Simulation summary

Ge interstitial in a-Al$_2$O$_3$, in the +4 charge state, mean over the most stable site of each cell; r2SCAN (remark: this method missed its lab check; a learned potential made the glass); distance from Ge to its nearest atom 1.75 Å
gallium nitride (#186), Ga-site Ge at an a+c mixed threading dislocation (TMD), b = 1/3⟨11-23⟩, line direction [0001], slip plane (1$\bar{1}$00), lowest-energy core found, one defect every 10.4 Å along the line; r2SCAN; distance from Ge to its nearest atom (in the bulk, charge +1) 1.88 Å; Löwdin charge of Ge (in the bulk, charge +1) 1.26 e
silicon (#227), Ge_Si at the extrinsic Frank partial, Burgers vector 1/3⟨111⟩, line along ⟨110⟩, fault plane (111), core structure: 5/7 ring, with every atom fourfold, one defect per 15.4 Å of line; r2SCAN; distance from Ge to its nearest atom (at the core, charge 0) 2.42 Å; Löwdin charge of Ge (at the core, charge 0) -0.08 e; distance of its best site from the core's centre (charge 0) 3.7 Å; excess Voronoi volume of its best site in the clean core (charge 0) 10.2 %
an extra Ge atom in hydrogenated amorphous silicon carbonitride (SiCN:H) with 39% H, charge +2, mean over cells' lowest sites; r2SCAN (remark: this method missed its lab check; the glass is a bond-switching model); distance from Ge to its nearest atom 2.05 Å
tantalum (#229), substitutional Ge on the Ta site at the 1/2⟨111⟩ edge dislocation, b = 1/2⟨111⟩, ξ ∥ ⟨112⟩, (110) glide plane, defect repeated periodically every 8.0 Å along the line; PBEsol; distance from Ge to its nearest atom (at the core) 2.57 Å; Löwdin charge of Ge (at the core) -0.41 e; distance of its best site from the core's centre 0.8 Å; excess Voronoi volume of its best site in the clean core -2.7 %